Q: What does PBEsol give for wurtzite gallium mononitride (biaxially strained by +0.5% in the (0001) plane)?
A: The energy difference ΔE with respect to the unstrained lattice is 0.703 meV per atom and the average in-plane normal stress (+ tensile, − compressive) is 2.107 GPa.

Task: estimate the PBEsol result for InGaAlN3 (P3m1, trigonal) (biaxially strained by -1.5% in the (0001) plane).
Answer: energy difference ΔE with respect to the unstrained lattice 6.290 meV per atom and average in-plane normal stress (+ tensile, − compressive) -5.410 GPa

Q: What does PET-MAD-S 1.6 (machine-learned potential) give for NiCu4 (C2/m, monoclinic) (+1% biaxial strain parallel to (100), zero out-of-plane strain)?
A: The energy difference ΔE with respect to the unstrained lattice is 2.298 meV per atom and the average in-plane normal stress (+ tensile, − compressive) is 3.217 GPa.

Task: estimate the PBEsol result for In4PAsSb2 (P3m1, trigonal) (biaxially strained by -0.75% in the (0001) plane).
Answer: energy difference ΔE with respect to the unstrained lattice 1.504 meV per atom and average in-plane normal stress (+ tensile, − compressive) -0.804 GPa

Q: What does optB88-vdW give for In3Ga2As5 (I-4m2) (-1.5% biaxial strain in the (100) plane)?
A: The energy difference ΔE with respect to the unstrained lattice is 4.018 meV per atom and the average in-plane normal stress (+ tensile, − compressive) is -1.611 GPa.

Q: What does PET-OMAD-S (machine-learned potential) give for an ultrathin sheet of PtTe2 (platinum ditelluride) (biaxial strain ε∥ = +1%)?
A: The energy difference ΔE with respect to the unstrained lattice is 1.698 meV per atom and the mean in-plane stress (σxx + σyy)/2 (negative in compression) is 0.597 N/m.

Task: estimate the MACE-MPA-0 (machine-learned potential) result for Ge3Si5 (Cmm2, orthorhombic) (uniaxial strain ∥ [010]: +1.6%, transverse dimensions constant).
Answer: energy difference ΔE with respect to the unstrained lattice 2.437 meV per atom and tension-positive uniaxial stress 2.239 GPa

Q: What does SevenNet-l3i5 (machine-learned potential) give for K4ZnP2 (R-3m, rhombohedral) (+1% biaxial strain parallel to (0001), zero out-of-plane strain)?
A: The energy difference ΔE with respect to the unstrained lattice is 0.914 meV per atom and the average in-plane normal stress (+ tensile, − compressive) is 0.413 GPa.